DFT results

At the r2SCAN with semicore states level, a Zn atom (bonded to 4 O at 1.92 to 2.02 Å) (the lower in coupling of 2 such) in amorphous InGaZnO4 (cooled at 270 K/ps) (defect-free, quenched sample 1) (remark: such values missed their lab check; a learned potential made the glass) shows a C_Q (e²qQ/h) of ⁶⁷Zn of -22.2 MHz.